Simulation summary

| Formula | Symmetry | Theory | Remark | Result |
|---|---|---|---|---|
| Ba5In3Ga2Sn | P-6m2 | DFT (r2SCAN) | - | average QTAIM atomic volume of Ba 31.8 Å³; average QTAIM atomic volume of In 29.2 Å³; average QTAIM atomic volume of Ga 33.5 Å³; average QTAIM atomic volume of Sn 64.3 Å³ |
| Zn4AuIrLa2 | Amm2, No. 38 | DFT (r2SCAN) | - | Au 5d PDOS per atom integrated over occupied states 9.6; occupied Au 5d band center relative to the Fermi level -5.33 eV; Zn 3d PDOS per atom integrated over occupied states 10; occupied Zn 3d band center relative to the Fermi level -7.31 eV |
| Fe2MnSe4 | C2/m, No. 12 | DFT (r2SCAN) | - | formation energy per atom -0.5 eV per atom |
| Sr5GeSb2 | Pnma, No. 62 | r²SCAN+rVV10 | - | elastic constant C44 28.3 GPa; elastic constant C55 17.8 GPa; elastic constant C66 26.8 GPa |
| SrIr6Si4 | P-6m2 | DFT (r2SCAN) | - | average QTAIM atomic volume of Sr 15.1 Å³; average QTAIM atomic volume of Ir 18.6 Å³; average QTAIM atomic volume of Si 9.4 Å³ |
| Pd12Y4P | Im-3m, No. 229 | DFT (r2SCAN) | - | unscreened free-carrier plasma energy ħω_p 2.95 eV; lowest plasmon energy ħω_pl 10.08 eV; solar absorptance of an opaque sample 47 %; VLT (10 nm film) 19 %; avg. Im ε_inter for λ from 800 to 2500 nm 28 |
| C11H14Cl3NO3 | P21 | r²SCAN+rVV10 | - | formation energy per atom -0.3 eV per atom |
| Al2Fe | Fd-3m, No. 227 | DFT (r2SCAN) | - | bulk modulus B0 115 GPa |
| CuY6S5 | C2/m, No. 12 | DFT (r2SCAN) | - | volume 22 Å3/atom |
| Cu3Rh2La | P6/mmm, No. 191 | DFT (r2SCAN) | metallic, and in good metals electrons carry most of the heat | Pugh ratio (K/G) 3.63; compressional wave velocity 4.46 km s⁻¹; transverse wave speed cT 2.00 km s⁻¹; mean sound speed 2.26 km s⁻¹; Debye temperature 267 K; minimum phonon thermal conductivity 0.74 W m-1 K-1 |
| GaZnCuTi | Pmmm, No. 47 | DFT (r2SCAN) | - | interband ε2 at 0.5 eV 92; interband ε2 at 0.75 eV 44; interband ε2 at 1 eV 29; interband ε2 at 1.25 eV 20; interband ε2 at 1.5 eV 16; interband ε2 at 2 eV 12 |
| Ra2PoO5 | C2/c | DFT (r2SCAN) | - | mean net atomic charge of Ra from Bader analysis 1.64 e; mean net atomic charge of Po from Bader analysis 2.94 e; mean net atomic charge of O from Bader analysis -1.24 e |